adlayer of Me-amd on Si-terminated CoSi2(111), 1.49 nm² cell, Me-amd: N,N'-dimethylacetamidinate by optB88-vdW//rev-vdW-DF2 (remark: not checked against measurements) -> mean formation energy per adsorbate (0.7 per nm², against CH4(g), NH3(g) and H2(g)) 2.88 eV, mean formation energy per adsorbate (1.3 per nm², against CH4(g), NH3(g) and H2(g)) 3.01 eV, mean formation energy per adsorbate (2.0 per nm², against CH4(g), NH3(g) and H2(g)) 3.07 eV, mean formation energy per adsorbate (2.7 per nm², against CH4(g), NH3(g) and H2(g)) 3.17 eV, mean formation energy per adsorbate (3.4 per nm², against CH4(g), NH3(g) and H2(g)) 3.31 eV